{"formula": "Mn3ZnS2Te2", "sg": "Pm", "case": "+1.2% shear strain between [001] and [010]", "xc": "MACE-MPA-0 (machine-learned potential)", "highest zone-centre vibration of the computed cell [cm⁻¹]": 278.6}